EuZrS3 in Pnma by r²SCAN → net spin moment 0.00 μ_B/atom